{"compound": "CsKPbF6", "space_group": "P3m1", "system": "-3% biaxial strain in the (0001) plane", "method": "r2SCAN", "lattice parameter along the a axis [Å]": 6.073, "cell parameter along the c axis [Å]": 4.992, "density ρ [g/cm³]": 5.136, "average nearest-neighbor distance [Å]": 2.257, "shortest F–neighbor distance in the first coordination shell [Å]": 2.071, "maximum first-shell F–neighbour separation r_max [Å]": 2.079}